Simulation summary

Crystal  Symmetry  Case  Functional  ΔV/V0 [%]
tetragonal AlBAs2  No. 115  under 4 GPa pressure  DFT-PBEsol  -3.784
2H-silicon carbide  No. 186  under 6 GPa pressure  DFT-PBEsol  -2.530
wurtzite gallium(III) nitride  -  under 12 GPa pressure  DFT-PBEsol  -5.473
vanadium aluminum carbide MAX phase  -  under 9 GPa pressure  DFT-PBEsol  -4.315
L11 PtCu  No. 166  under 20 GPa pressure  DFT-PBEsol  -6.996
hexagonal lanthana  -  under 4 GPa pressure  DFT-PBEsol  -3.154
wurtzite CdS  P63mc  at 6 GPa  DFT-PBEsol  -7.782
α-molybdenum diboride  No. 191  under 8 GPa pressure  DFT-PBEsol  -2.352
H-phase Ti2CS  -  under 2.5 GPa pressure  DFT-PBEsol  -1.230
KYS2  R-3m  at 2 GPa  DFT-PBEsol  -3.810
tetragonal diplatinum silicide  -  under 3 GPa pressure  DFT-PBEsol  -1.270
trigonal B2NP  No. 156  under 1.5 GPa pressure  DFT (r2SCAN)  -0.662
2H delafossite silver aluminum oxide  -  under 4 GPa pressure  DFT-PBEsol  -2.241
Al2AsSb  P-4m2  at 1 GPa  DFT-PBEsol  -1.555
hexagonal rhenium diboride  -  under 16 GPa pressure  DFT-PBEsol  -4.112
hcp rhenium  No. 194  under 5 GPa pressure  DFT-PBEsol  -1.226
trigonal ScGaN2  No. 156  under 15 GPa pressure  DFT-PBEsol  -8.443
tetragonal GaAlSb2  No. 115  under 6 GPa pressure  DFT-PBEsol  -8.775
hexagonal LaAuGe  No. 186  under 2 GPa pressure  DFT (r2SCAN)  -2.354
L10 titanium aluminide  -  under 6 GPa pressure  DFT-PBEsol  -4.444
alpha-Ti  P63/mmc  at 10 GPa  DFT-PBEsol  -7.109
hexagonal lithium borocarbide  No. 194  under 12 GPa pressure  DFT-PBEsol  -7.909
O3-LCO  -  under 6 GPa pressure  DFT-PBEsol  -3.464
AlB2-type tantalum diboride  No. 191  under 8 GPa pressure  DFT-PBEsol  -2.372